Calculated properties

* YNiAl2 (Cmcm): DFT (r2SCAN) net spin moment 0.0 μB/atom
* K2Pd3P2 (P21/c): DFT (r2SCAN) net spin moment 0.0 μB/atom
* Zr2Ti2C3 (C2/m): DFT (r2SCAN) net spin moment 0.0 μB/atom
* V2InN (P63/mmc): DFT (r2SCAN) net spin moment 0.0 μB/atom
* defect chalcopyrite cadmium thiogallate: r2SCAN+rVV10 net spin moment 0.0 μB/atom
* Ga2Al4O9 (C2/m): DFT (PBEsol) net spin moment 0.0 μB/atom
* Ni2InGe (P21/m): DFT (r2SCAN) net spin moment 0.0 μB/atom
* BiSiTe3 (P-31m): r2SCAN+rVV10 net spin moment 0.0 μB/atom